First-principles data

HSE06 ΔSCF on r2SCAN+rVV10 geometries gives a surface Zn atom (bonded to 3 F and O, and to O of the adsorbate; 1.3 Å below the adsorbate-free surface's top heavy atom) beside reacted hexafluoroacetylacetone (enol) (split into C5HF6O2 (on Zn) and H (on O)) on wurtzite ZnO(10-10) face after fluorination to 11.9 F atoms per nm² (coverage 0.75 per nm²) (remark: its lab check passed, but had no case like this; the surface is metastable, as it has a lower form; other products may be lower) a Zn 2p3/2 relative binding energy (substrate line set to zero) of 0.42 eV.